First-principles data

Task: estimate the HSE06 result for CsKNaAu3Bi2 (R3m).
Answer: E_form -0.39 eV/atom

Task: estimate the r²SCAN-L result for trigonal AlGa7N4P4 (P3m1).
Answer: E_form -0.38 eV/atom

Task: estimate the PET-OMAD-S (machine-learned potential) result for Ca6Mg3Ag2Au (Cmmm).
Answer: E_form -0.27 eV/atom

Q: What does r²SCAN give for monoclinic MgPb3S4 (C2/m)?
A: The E_form is -0.90 eV/atom.